Within GGA-PBEsol, lonsdaleite (carbon) (P = 4 GPa) is found to have a hole mass (harmonic mean over directions) of 0.453 m_e. In the lab, C (diamond, Fd-3m) shows a hole mass of 1.1 m_e (single crystal, 1e+16 carriers per cm³, 300 K, type IIb, p-type, optical).
W3Nb4 (R-3m) was studied in PET-OMat-S (machine-learned potential), where its energy of formation equals 0.3 eV per atom.
Li₂MnNiO₄ (Imma, #74) was studied in PBE+U, where its net moment equals 0.1 μB per atom.
Within PBE+D3, In₂Al₈P₅Sb₅ (Cm, #8) (+4.5% axial strain in the [010] direction) is found to have a mean electron mass of 0.44 electron masses.
MgNiFe₄O₈ (R3m, #160) (P = 6 GPa) was studied in GGA-PBE, where its lattice constant a equals 5.903 Å, its lattice constant c equals 14.37 Å, its density equals 4.988 g/cm³, its mean distance to the nearest neighbour equals 1.930 Å, its shortest distance from Ni to its first shell of neighbours equals 2.020 Å and its longest distance from Ni to its first shell of neighbours equals 2.065 Å.
HfZr2TiO8 (Amm2) was studied in r²SCAN, where its energy of formation equals -3.6 eV per atom.
Within HSE, tetragonal CsReO4 (I41/amd) is found to have a calculated smallest direct gap of 5.486 eV.
Within GGA-PBE, CdZnTe2 (R3m) (+2% biaxial strain in the (0001) plane, other dimensions held) is found to have a lowest optical phonon at the zone centre (negative if imaginary) of 36.29 cm⁻¹.
ordered Zr₀.₅Ti₀.₅N (P4/mmm, #123) (+3% axial strain in the [001] direction) was studied in GGA-PBEsol, where its calculated band gap equals 0.0 eV.
Hf4PtZn (C2/m) was studied in SevenNet-l3i5 (machine-learned potential), where its shear modulus (Hill average) equals 29.07 GPa, its Young's modulus (Hill average) equals 81.26 GPa, its Poisson's ratio (Hill average) equals 0.398, its longitudinal speed of sound in a polycrystal equals 3.549 km/s, its transverse speed of sound in a polycrystal equals 1.462 km/s and its elastic Debye temperature equals 182.0 K.
Within GGA-PBEsol, SrMg2Bi2 (P-3m1) is found to have a volume of 31 Å³ per atom.
aluminum orthotantalate (Cm, #8) (50% unlike-species pairs, Cm ordering) was studied in SevenNet-l3i5 (machine-learned potential), where its energy relative to the Cmc21 order equals -27.88 meV/atom.
Within PBE+D3(BJ), HfSnO₄ (P-3m1, #164) is found to have a volume of 14 Å³ per atom.
ordered In₀.₇₅Al₀.₂₅P (R3m, #160) was studied in GGA-PBEsol (remark: doubtful), where its mean electronic relative permittivity equals 10.44 and its long-wavelength refractive index (mean over directions) equals 3.232.
Within PBE+D3(BJ), ZrSnS₃Se (P3m1, #156) (P = 3 GPa) is found to have a volume of 21 Å³ per atom.
Within GGA-PBE, SbTe4 (P4/mcc) (on the lattice of NbTe4) is found to have a lowest optical phonon at the zone centre (negative if imaginary) of -41.22 cm⁻¹.
Within r²SCANh, rutile titanium(IV) oxide (P4₂/mnm, #136) (-1.6% axial strain in the [001] direction) is found to have a calculated band gap of 3.1 eV. When unstrained TiO2 (rutile, P42/mnm) is measured, the band gap is 3.0 eV (direct).
RbGeBr₂I (P4/mmm, #123) (P = 8 GPa) was studied in GGA-PBE, where its lattice constant a equals 5.166 Å, its lattice constant c equals 5.490 Å, its density equals 5.040 g/cm³, its mean distance to the nearest neighbour equals 2.830 Å, its shortest distance from Br to its first shell of neighbours equals 2.583 Å and its longest distance from Br to its first shell of neighbours equals 2.583 Å.
CoPdSi₂ (P4/mmm, #123) was studied in GGA-PBE, where its density of states within about 0.2 eV of the Fermi level equals 0.645 states/eV per atom and its mean Fermi velocity equals 4.300 10⁵ m/s.
Within revTPSS, Ta₃CrC₂ (P6₃/mmc, #194) (remark: doubtful: it includes the strain energy of another functional's geometry) is found to have an energy of formation of -0.4 eV per atom.
ordered AlAs₀.₅P₀.₅ (R3m, #160) was studied in mBJ, where its hole mass (harmonic mean over directions) equals 0.345 m_e.
RuNiAl₂ (P4/mmm, #123) (+3% biaxial strain parallel to (001), zero out-of-plane strain) was studied in GGA-PBE, where its density of states within about 0.2 eV of the Fermi level equals 0.349 states/eV per atom, its mean Fermi velocity equals 5.330 10⁵ m/s, its energy relative to the unstrained cell equals 27.15 meV/atom and its mean in-plane stress, positive in tension equals 10.62 GPa.
Within GFN1-xTB (tight binding), In3PAs2 (I-4m2) is found to have a bulk modulus of 57 GPa.
A 2D form of WSSe (in-plane εxx = εyy = -2.4%) was studied in GGA-PBEsol (remark: doubtful), where its electron affinity equals 4.0 eV.